Computed values

Ti$_{In}$ in ordered In$_{0.75}$Al$_{0.25}$As (P-43m) (an ordered alloy) was studied in DD-RSH-CAM, where its nearest-neighbour Ti–As distance, charge state 0 equals 2.55 angstrom and its off-center displacement of Ti (charge state 0) equals 0.01 angstrom. Within DD-RSH-CAM, Ti on Al's site in CuAu-ordered GaAlAs2 (P-4m2) (an ordered alloy) is found to have a nearest-neighbour Ti–As distance, charge state +1 of 2.46 angstrom, an off-center displacement of Ti (charge state +1) of 0.02 angstrom, a nearest-neighbour Ti–As distance, charge state 0 of 2.52 angstrom, an off-center displacement of Ti (charge state 0) of 0.02 angstrom, a nearest-neighbour Ti–As distance, charge state -1 of 2.56 angstrom and an off-center displacement of Ti (charge state -1) of 0.01 angstrom. Ti on In's site in zinc-blende InAs (F-43m) was studied in HSE06, where its nearest-neighbour Ti–As distance, charge state 0 equals 2.55 angstrom and its off-center displacement of Ti (charge state 0) equals 0.08 angstrom.